First-principles data

formula  symmetry  method  linear pressure coefficient of Eg [meV/GPa]  calculated volume deformation potential of the band gap aV [eV]  calculated hydrostatic deformation potential of the lowest direct gap (dE/d ln V) [eV]  K [GPa]
monoclinic Ru2As3P  Pm, No. 6  r2SCAN  -1.7  0.28  -1.30  168